DFT results

Task: estimate the transition-state theory on r²SCAN+rVV10 result for the etch step (*NH)3SiF + HF(g) + HF(g) → (*NH)2SiF2 + *NH2 + HF(g) (HF breaking the Si-N back bond, with a second HF as the proton's relay; NH in place of three of the site's O neighbours) on α-cristobalite SiO2(101) with a single-silanol density of 4.9 × 10^14 cm⁻² (simulation cell with a 1.63 nm² cross-section parallel to the surface) (remark: this method missed its lab check on barriers; a higher saddle may lie on the way; the products lie above the transition state; the saddle covers only a later part of the step).
Answer: log10 of the rate constant of crossing the barrier in s⁻¹ (from the adsorbed state, 25 °C) 4.6, log10 of the rate constant of crossing the barrier in s⁻¹ (from the adsorbed state, 250 °C) 8.0 and log10 of the rate constant of crossing the barrier in s⁻¹ (from the adsorbed state, 600 °C) 9.8

Q: What does RPBE on r²SCAN geometries give for one impact of a neutral 5 eV O atom on monoclinic HfO2(-111) after fluorination to a coverage of 18.3 F/nm² (0° incidence, line of flight 1.14 Å from F located 1.0 Å above the top and 1.30 Å from Hf located 0.5 Å under the top, surface temperature 0 K, at the frame of greatest force on the projectile) (remark: not checked against measurements; one trajectory, not a mean)?
A: The potential energy (relative to the slab at rest and the projectile far away) is 3.21 eV.